Calculated properties

Within optB88-vdW//rev-vdW-DF2, dissociation of adsorbed cyclo[C(CH2CH3)CH2CH2CH2CH2CH] into cyclo[C(CH2CH3)CH2CH2CH2CHCH]* and H* on Ru(10-11) (remark: not checked against measurements) is found to have an energy change of the surface reaction, each species adsorbed on its own of -0.58 eV.

Within DFT (r2SCAN), a Ga atom (with a share of the trapped electrons; neighbours O at 1.82, 1.85 and 1.91 Å; nearest metal Zn at 2.59 Å; 1.65 Å from the defect) at an O vacancy (charge 0; the missing O was bonded to 2 Ga and 2 Zn; nearest metals Ga at 1.4 Å, Ga at 1.6 Å, Zn at 2.1 Å, Zn at 2.5 Å and Zn at 3.3 Å) in amorphous InGaZnO_x (In/Ga/Zn molar ratio 1/3/6) (remark: a learned potential made the glass) is found to have an increase in s-electron count within the atomic sphere relative to the same atom without the defect of 0.06.